Sr₂AlSi₃ (space group #44) was studied in DFT (r2SCAN), where its EPC constant λ equals 0.50, its partial λ of the lowest three phonon branches relative to λ_tot equals 26 %, its superconducting Tc equals 1.3 K, its Tc (anisotropic) equals 1.5 K, its Tc (McMillan) equals 1.6 K and its Tc (Allen-Dynes) equals 1.6 K.
Within r²SCAN+rVV10, K₂SiP₂ (space group #72) is found to have a volume per atom of 26.6 Å³/atom.
P-type transport in alpha-tin(II) oxide was studied in r²SCAN + spin-orbit coupling (remark: The undoped crystal's own electrons and holes change the coefficient by 10 μV/K or more up to 10²⁰ per cm³ at 300 K, up to 10²⁰ at 600 K and up to 10²⁰ at 900 K, and the second set's often at heavier doping and lower temperature too. Those values, of which some even have their sign reversed, hang on the gap, and on giving electrons and holes the same relaxation time. r2SCAN usually makes a gap too narrow. HSE06 gives these bands a gap of 0.27 eV), where its maximum power factor per unit relaxation time (PF/τ) at room temperature equals 7.5 ×10¹⁰ W/(m K² s), its maximum power factor per unit relaxation time (PF/τ) at 600 K equals 18 ×10¹⁰ W/(m K² s) and its maximum power factor per unit relaxation time (PF/τ) at 900 K equals 29 ×10¹⁰ W/(m K² s).
ThCr2Si2-type BaNi₂As₂ was studied in DFT (r2SCAN), where its Ba-projected ⟨ωph⟩ equals 81 cm⁻¹, its Ni-projected ⟨ωph⟩ equals 156 cm⁻¹ and its As-projected ⟨ωph⟩ equals 158 cm⁻¹.
Sr₃Al₂Ge₂ (space group #71) was studied in DFT (r2SCAN), where its Sr-projected ⟨ωph⟩ equals 103 cm⁻¹, its Al-projected ⟨ωph⟩ equals 242 cm⁻¹ and its Ge-projected ⟨ωph⟩ equals 128 cm⁻¹.
BeZnSn2As4 (space group I-42m) was studied in DFT (r2SCAN), where its Be-projected ⟨ωph⟩ equals 449 cm⁻¹, its Zn-projected ⟨ωph⟩ equals 147 cm⁻¹, its Sn-projected ⟨ωph⟩ equals 138 cm⁻¹ and its As-projected ⟨ωph⟩ equals 174 cm⁻¹.
Sm2OSeF2 (space group P63/m) (at 600 K) was studied in DFT (r2SCAN), where its heat-carrier mean free path (median) equals 12 nm, its median vg (heat carriers) equals 2.2 km s⁻¹ and its median relaxation time of heat-carrying phonons equals 5.7 ps.
Within DFT (r2SCAN), SrBiO₂Cl (space group #63) (absolute temperature 300 K) is found to have a phonon frequency below which 50% of the heat is carried for a grain size of 100 nm of 61 cm⁻¹ and a phonon frequency below which 90% of the heat is carried for a grain size of 100 nm of 382 cm⁻¹.
Mg₂TaN₃ (space group #36) (absolute temperature 300 K) was studied in DFT (r2SCAN), where its cubic anharmonic force as a percentage of the harmonic force at classical thermal displacements equals 14, its percentage contribution of four-phonon processes to the scattering of heat-carrying phonons equals 2 and its Wigner coherence term as a percentage of total κL equals 0.00.
Within DFT (r2SCAN), RbZnBe₃F₉ (space group #188) is found to have a phonon free energy at 50 K of 69 meV per atom, a phonon free energy at 100 K of 66 meV per atom, a phonon free energy at 200 K of 55 meV per atom, a phonon free energy at 298 K of 35 meV per atom, a phonon free energy at 600 K of -59 meV per atom and a phonon free energy at 1000 K of -239 meV per atom.
Cd₅TeSe₄ (space group #156) was studied in r²SCAN+rVV10 and r²SCAN, where its effective e33 along the optimum direction equals 0.31 C m⁻², its longitudinal d_max equals 7.4 pC/N, its highest shear-mode piezoelectric charge coefficient equals 11.6 pC/N, its magnitude of the hydrostatic piezoelectric strain constant equals 0.2 pC/N, its effective g33 along the optimum direction equals 78.3 mV m/N and its max. thickness-mode k² equals 1.3 %.
RbSmO₂ (space group #166) (absolute temperature 300 K) was studied in DFT (r2SCAN), where its κph equals 6.3 W/m·K, its lattice thermal conductivity κ_pure of isotopically pure material equals 6.5 W/m·K, its lattice thermal conductivity at a crystallite size of 100 nm equals 4.9 W/m·K, its lattice thermal diffusivity αL equals 3.1 mm²/s, its volumetric specific heat at constant volume equals 2.02 MJ/(m³ K) and its anharmonic linewidth/frequency (heat-capacity-weighted, %) equals 2.2.